1. triclinic CuAl(SO₄)₂Cl·14H₂O [P1̄]: r2SCAN+rVV10 shifted to the HSE06 gap static refractive index n(0) 1.45, optical dielectric constant 2.11, refractive index at a wavelength of 589 nm 1.46, double refraction at long wavelengths 0.031, Δn(589 nm) 0.032, Abbe's number 100 [measured: refractive index 1.482 (aubertite, at 589 nm, biaxial)]
2. triclinic Bi₁₄CrO₂₄ [P1]: r2SCAN shifted to the HSE06 gap static refractive index n(0) 2.29, optical dielectric constant 5.24, refractive index at a wavelength of 589 nm 2.39, double refraction at long wavelengths 0.021, Δn(589 nm) 0.032, Abbe's number 16
3. monoclinic Rb₂LaSmO₄ [P2/m]: r2SCAN shifted to the HSE06 gap static refractive index n(0) 1.85, optical dielectric constant 3.42, refractive index at a wavelength of 589 nm 1.88, double refraction at long wavelengths 0.080, Δn(589 nm) 0.086, Abbe's number 37
4. trigonal NaTl₃Cr₂O₈ [P3̄m1]: r2SCAN shifted to the HSE06 gap static refractive index n(0) 2.20, optical dielectric constant 4.86, refractive index at a wavelength of 589 nm 2.32, double refraction at long wavelengths 0.002, Δn(589 nm) 0.020, Abbe's number 14
5. rhombohedral FrCr(SeO₄)₂ [R3̄]: r2SCAN+U shifted to the HSE06 gap static refractive index n(0) 1.73, optical dielectric constant 2.99, refractive index at a wavelength of 589 nm 1.75, double refraction at long wavelengths 0.016, Δn(589 nm) 0.018, Abbe's number 43
6. LaTaS4 [I41/amd]: r2SCAN+rVV10 shifted to the HSE06 gap static refractive index n(0) 2.44, optical dielectric constant 5.96, refractive index at a wavelength of 589 nm 2.64, double refraction at long wavelengths 0.188, Δn(589 nm) 0.229, direct optical absorption onset E_onset at 1 μm⁻¹ 2.98 eV
7. C12H11N2O8V [P21/m]: r2SCAN+rVV10 shifted to the HSE06 gap static refractive index n(0) 1.82, optical dielectric constant 3.30, refractive index at a wavelength of 589 nm 1.87, double refraction at long wavelengths 0.301, Δn(589 nm) 0.345, Abbe's number 20
8. BaCaTi2O6 [Amm2]: r2SCAN shifted to the HSE06 gap static refractive index n(0) 2.12, optical dielectric constant 4.48, refractive index at a wavelength of 589 nm 2.18, double refraction at long wavelengths 0.029, Δn(589 nm) 0.045, Abbe's number 26
9. monoclinic Na₂NpGeTe₄ [P2/m]: r2SCAN+rVV10 shifted to the HSE06 gap static refractive index n(0) 3.24, optical dielectric constant 10.5, refractive index at a wavelength of 589 nm 3.60, double refraction at long wavelengths 0.588, Δn(589 nm) 0.776, direct optical absorption onset E_onset at 1 μm⁻¹ 0.87 eV
10. orthorhombic PuBrF₂ [Cmcm]: r2SCAN shifted to the HSE06 gap static refractive index n(0) 1.81, optical dielectric constant 3.28, refractive index at a wavelength of 589 nm 1.85, double refraction at long wavelengths 0.195, Δn(589 nm) 0.229, Abbe's number 26
11. rhombohedral In₂HfBr₆ [R3̄]: r2SCAN+rVV10 shifted to the HSE06 gap static refractive index n(0) 2.20, optical dielectric constant 4.85, refractive index at a wavelength of 589 nm 2.32, double refraction at long wavelengths 0.064, Δn(589 nm) 0.085, Abbe's number 13
12. monoclinic Ba₂YPuO₆ [C2/m]: r2SCAN shifted to the HSE06 gap static refractive index n(0) 2.01, optical dielectric constant 4.02, refractive index at a wavelength of 589 nm 2.05, double refraction at long wavelengths 0.016, Δn(589 nm) 0.016, Abbe's number 33
13. rhombohedral Ag₃TeSe₃Cl [R3m]: r2SCAN+rVV10 shifted to the HSE06 gap static refractive index n(0) 2.62, optical dielectric constant 6.84, refractive index at a wavelength of 589 nm 3.15, double refraction at long wavelengths 0.271, Δn(589 nm) 0.646, direct optical absorption onset E_onset at 1 μm⁻¹ 2.20 eV
14. Ba3Ce2PuO9 [P-3m1]: r2SCAN shifted to the HSE06 gap static refractive index n(0) 2.02, optical dielectric constant 4.08, refractive index at a wavelength of 589 nm 2.07, double refraction at long wavelengths 0.002, Δn(589 nm) 0.002, Abbe's number 23
15. orthorhombic Na₂PbBr₄ [Cmmm]: r2SCAN+rVV10 shifted to the HSE06 gap static refractive index n(0) 1.94, optical dielectric constant 3.77, refractive index at a wavelength of 589 nm 2.01, double refraction at long wavelengths 0.017, Δn(589 nm) 0.019, Abbe's number 19
16. K2NdP5O15 [Cc]: r2SCAN shifted to the HSE06 gap static refractive index n(0) 1.58, optical dielectric constant 2.50, refractive index at a wavelength of 589 nm 1.59, double refraction at long wavelengths 0.006, Δn(589 nm) 0.007, Abbe's number 78
17. triclinic BaSc₂(P₂O₇)₂ [P1̄]: r2SCAN shifted to the HSE06 gap static refractive index n(0) 1.61, optical dielectric constant 2.59, refractive index at a wavelength of 589 nm 1.62, double refraction at long wavelengths 0.027, Δn(589 nm) 0.028, Abbe's number 65
18. orthorhombic Tl₂YNpO₈ [Cmmm]: r2SCAN shifted to the HSE06 gap static refractive index n(0) 2.23, optical dielectric constant 4.97, refractive index at a wavelength of 589 nm 2.36, double refraction at long wavelengths 0.235, Δn(589 nm) 0.277, direct optical absorption onset E_onset at 1 μm⁻¹ 2.82 eV
19. CaPtO3 [Cmcm]: r2SCAN shifted to the HSE06 gap static refractive index n(0) 2.39, optical dielectric constant 5.70, refractive index at a wavelength of 589 nm 2.49, double refraction at long wavelengths 0.198, Δn(589 nm) 0.222, Abbe's number 17
20. trigonal V₂MoSe₄S₂ [P3m1]: r2SCAN+rVV10 shifted to the HSE06 gap static refractive index n(0) 3.65, optical dielectric constant 13.3, refractive index at a wavelength of 589 nm 3.72, double refraction at long wavelengths 0.877, Δn(589 nm) 1.248, direct optical absorption onset E_onset at 1 μm⁻¹ 1.16 eV
21. orthorhombic AlOF [Pmmn]: r2SCAN+rVV10 shifted to the HSE06 gap static refractive index n(0) 1.53, optical dielectric constant 2.35, refractive index at a wavelength of 589 nm 1.54, double refraction at long wavelengths 0.029, Δn(589 nm) 0.030, Abbe's number 110
22. rhombohedral Ag₂Cd₃P₁₀ [R3m]: r2SCAN shifted to the HSE06 gap static refractive index n(0) 3.25, optical dielectric constant 10.6, refractive index at a wavelength of 589 nm 3.92, double refraction at long wavelengths 0.032, Δn(589 nm) 0.081, direct optical absorption onset E_onset at 1 μm⁻¹ 1.71 eV
23. orthorhombic Ag₂InSbS₄ [Pmn2₁]: r2SCAN+rVV10 shifted to the HSE06 gap static refractive index n(0) 2.79, optical dielectric constant 7.79, refractive index at a wavelength of 589 nm 3.22, double refraction at long wavelengths 0.665, Δn(589 nm) 1.171, direct optical absorption onset E_onset at 1 μm⁻¹ 2.37 eV
24. trigonal CaAcPuO₆ [P3̄1c]: r2SCAN shifted to the HSE06 gap static refractive index n(0) 2.11, optical dielectric constant 4.43, refractive index at a wavelength of 589 nm 2.21, double refraction at long wavelengths 0.069, Δn(589 nm) 0.075, Abbe's number 13